DFT results

r2SCAN+rVV10 predicts that a single Mo adatom on W(110) under 1.5% of biaxial tension has a minimum adatom–W distance in the ground-state adsorption geometry of 2.44 Å, a perpendicular height over the clean surface's highest atom, in the most favorable site of 1.81 Å, a Bader charge at the lowest-energy site of -0.11 e and an absolute Hirshfeld spin moment of the adatom at its most stable site of 0.00 μ_B.